Calculated properties

crystal, system, functional, remark, NQCC C_Q for ¹⁷O [MHz], quadrupole asymmetry parameter η
a-InGaZnO₄ at a low density of 5.53 g/cm³, "O atom (neighbours Ga at 1.83 Å (which has 4 O), Zn at 2.05 Å (5 O), Zn at 2.20 Å (5 O), In at 2.27 Å (6 O); 3.55 Å from the defect) at an O vacancy (charge +2; the missing O was bonded to 1 In, 2 Ga and 1 Zn; nearest metals In at 2.4 Å, Ga at 2.5 Å, Zn at 2.5 Å, Ga at 2.7 Å and Ga at 3.3 Å)", HSE06 on r2SCAN geometries, such values missed their lab check; a learned potential made the glass, -3.63, 0.32